* amorphous Al2O3 with 7.2 OH per nm², reaction Mo(cht)(CO)3 → Mo(cht)(CO)2* + CO (Mo(cht)(CO)3 = tricarbonyl(cycloheptatriene)molybdenum) at a full inhibitor layer of bis(dimethylamino)dimethylsilane (bound by SiMe2(NMe2)2 + H* → SiC4H12N* + C2H7N; 1.8 per nm²), less one molecule per cell,, 1.11 nm² cell, gas at 10 Pa: transition-state theory on rev-vdW-DF2//r²SCAN+rVV10 (remark: not checked against measurements; one patch of a glass that a learned potential made; the slab has a lower form; with estimated vibrations) log10(r_net / s⁻¹) per site at 150 °C, competing reactions neglected -9.6, log10(r_net / s⁻¹) per site at 250 °C, competing reactions neglected -8.2, log10(r_net / s⁻¹) per site at 350 °C, competing reactions neglected -7.2
* amorphous SiO2 surface bearing 4.1 OH groups per nm², reaction [C5H12O2Si]H* + RuO4 → [C5H12O2Si]ORuO2(OH)* at a full inhibitor layer of trimethoxy(propyl)silane (bound by Si(nPr)(OMe)3 + H* → SiC5H13O2* + CH4O; 2.8 per nm²), less one molecule per cell,, 1.45 nm² cell, gas at 10 Pa: transition-state theory on HSE06-D3(BJ)//r²SCAN+rVV10 (remark: not checked against measurements; its electronic state is in doubt; one patch of a glass that a learned potential made; the slab has a lower form; with estimated vibrations) log10(r_net / s⁻¹) per site at 150 °C, competing reactions neglected -2.8, log10(r_net / s⁻¹) per site at 250 °C, competing reactions neglected -2.3, log10(r_net / s⁻¹) per site at 350 °C, competing reactions neglected -1.9
* bare W(110), reaction [C4H10O3P]H* + Hf(NEtMe)4 → [C4H10O3P]Hf(NEtMe)3* + HNEtMe (Hf(NEtMe)4 = tetrakis(ethylmethylamido)hafnium) at a full inhibitor layer of butylphosphonic acid (bound by BuPO3H2 → PC4H10O3* + ½ H2; 5.4 per nm²), 1.48 nm² cell, gas at 10 Pa: transition-state theory on r²SCAN+rVV10 (remark: not checked against measurements; from a constrained structure, not a true saddle; the final products' energy is unknown; with estimated vibrations) log10(r_net / s⁻¹) per site at 150 °C, competing reactions neglected -67.7, log10(r_net / s⁻¹) per site at 250 °C, competing reactions neglected -56.2, log10(r_net / s⁻¹) per site at 350 °C, competing reactions neglected -48.3
* a-Si3N4 slab terminated by NH2 (4.3 nm⁻²) and NH (4.3 nm⁻²), reaction NH2* + OctPO3H2 → C8H18O3P* + NH3 (OctPO3H2 = octylphosphonic acid), 2.33 nm² cell, gas at 10 Pa: transition-state theory on rev-vdW-DF2//r²SCAN+rVV10 (remark: this method missed its lab check on sticking probabilities; its edge-sharing tetrahedra may be unusually reactive; one patch of a glass that a learned potential made; other bonds change too; the slab has a lower form; with estimated vibrations) log10(r_net / s⁻¹) per site at 150 °C, competing reactions neglected 4.2, log10(r_net / s⁻¹) per site at 250 °C, competing reactions neglected 4.2, log10(r_net / s⁻¹) per site at 350 °C, competing reactions neglected 3.9, log10(r_net / s⁻¹) per site at 450 °C, competing reactions neglected 3.1
* pristine (100) surface of TiN, reaction C6H6N* + H2 → aniline + H* at a full inhibitor layer of aniline (bound by aniline → C6H6N* + ½ H2; 4.5 per nm²), 1.78 nm² cell, gas at 10 Pa: transition-state theory on rev-vdW-DF2//r²SCAN+rVV10 (remark: r2SCAN+rVV10 missed its lab check on layers' densities and losses) log10(r_net / s⁻¹) per site at 150 °C, competing reactions neglected -11.7, log10(r_net / s⁻¹) per site at 250 °C, competing reactions neglected -7.9, log10(r_net / s⁻¹) per site at 350 °C, competing reactions neglected -5.4, log10(r_net / s⁻¹) per site at 450 °C, competing reactions neglected -3.6
* bare Ru(0001), reaction [CHO2]* + Ru(tmm)(CO)3 → [CHO2]Ru(tmm)(CO)2* + CO (Ru(tmm)(CO)3 = tricarbonyl(trimethylenemethane)ruthenium) at a full inhibitor layer of HCOOH (bound by HCOOH → CHO2* + ½ H2; 7.6 per nm²), 1.57 nm² cell, gas at 10 Pa: transition-state theory on optB88-vdW//r²SCAN+rVV10 (remark: not checked against measurements; an unconfirmed saddle; with estimated vibrations) log10(r_net / s⁻¹) per site at 150 °C, competing reactions neglected -19.9, log10(r_net / s⁻¹) per site at 250 °C, competing reactions neglected -16.3, log10(r_net / s⁻¹) per site at 350 °C, competing reactions neglected -13.9
* amorphous HfO2 surface bearing 6.7 OH groups per nm², reaction O-[C4H12NSi]* + HfCp(NMe2)3 → O-Hf(C5H5)(NMe2)2* + [C4H12NSi]NMe2 (HfCp(NMe2)3 = (cyclopentadienyl)tris(dimethylamido)hafnium) at a full inhibitor layer of bis(dimethylamino)dimethylsilane (bound by SiMe2(NMe2)2 + H* → SiC4H12N* + C2H7N; 1.7 per nm²), 1.19 nm² cell, gas at 10 Pa: transition-state theory on ωB97M-V//r²SCAN+rVV10 (remark: not checked against measurements; a higher saddle may lie on the way; an unconfirmed saddle; one patch of a glass that a learned potential made; other bonds change too; with estimated vibrations) log10(r_net / s⁻¹) per site at 150 °C, competing reactions neglected -19.6, log10(r_net / s⁻¹) per site at 250 °C, competing reactions neglected -17.2, log10(r_net / s⁻¹) per site at 350 °C, competing reactions neglected -15.6
* bare Cu(111), reaction Hf(NMe2)4 → Hf(NMe2)3* + NMe2* (Hf(NMe2)4 = tetrakis(dimethylamido)hafnium) at a full inhibitor layer of CF3COOH (bound by CF3COOH → C2O2F3* + ½ H2; 6.1 per nm²), 1.48 nm² cell, gas at 10 Pa: transition-state theory on r²SCAN+rVV10 (remark: not checked against measurements; a lower path may exist; from a constrained structure, not a true saddle; the adsorbed precursor is ionized, so this holds only at about one per cell; the final products' energy is unknown; the inhibitors move aside, over an unknown barrier; with estimated vibrations) log10(r_net / s⁻¹) per site at 150 °C, competing reactions neglected -51.1, log10(r_net / s⁻¹) per site at 250 °C, competing reactions neglected -42.4, log10(r_net / s⁻¹) per site at 350 °C, competing reactions neglected -36.4
* amorphous MoO3 with 4.1 OH per nm² (a model of molybdenum's native oxide), reaction MoCl5 → MoCl4* + Cl* at a full inhibitor layer of 3-hexyne (bound by hexyne + H* → C6H11*; 2.7 per nm²), 1.46 nm² cell, gas at 10 Pa: transition-state theory on r²SCAN+rVV10 (remark: not checked against measurements; a product has no bond to the surface, and might desorb; a surface atom is drawn up, over an unknown barrier; an unconfirmed saddle; may be too low, as electrons probably enter the slab's coarsely sampled conduction band; one patch of a glass that a learned potential made; the product can fall back, so it assumes a further step that takes 1 s; with estimated vibrations) log10(r_net / s⁻¹) per site at 250 °C, competing reactions neglected 0.7, log10(r_net / s⁻¹) per site at 400 °C, competing reactions neglected -2.7, log10(r_net / s⁻¹) per site at 550 °C, competing reactions neglected -4.8